Crystal	Space group	System	Theory	Computed electronic band gap [eV]	experiment
ruthenium diselenide	No. 58	-	GW (G₀W₀@PBE)	0.59	RuSe2 (Pa-3): optical gap 1.0 eV (298 K)
Ba2TiSnO6	P4/mmm	-	HSEsol	3.17	-
SnGeO₂	No. 8	-	HSE06@PBE	2.33	-
Pd₃Nb₂S₈	No. 55	at the lattice parameters of Pd₃Nb₂Se₈	PBE0@PBE	2.13	-
Pt₄Pd	No. 12	(001) plane strained biaxially by -0.5%	GGA-PBEsol	0.00	-
CaPbTi2O5S	Amm2	at 2.5 GPa	GGA-PBE	1.74	-
strontium subnitride	No. 166	-	WC	0.00	-
Cd₃ZnTe₄	No. 65	-	GGA-PBEsol	0.00	-
fcc cobalt	-	uniaxially strained by -0.5% along [110]	GGA-PBEsol	0.00	unstrained Co (A1, Fm-3m): band gap 0 eV (metallic, no gap)
SnHfO₄	No. 65	at the lattice parameters of SnGeO₄	GW (G₀W₀@PBE)	4.88	-
calcium chloride	-	2D slab, biaxial in-plane strain ε = -1.2%	GLLB-SC	9.99	-
wurtzite MgTe	P63mc	+1% biaxial strain in the (0001) plane	r²SCAN	3.04	unstrained MgTe (β, wurtzite, P63mc): band gap 3.49 eV (direct)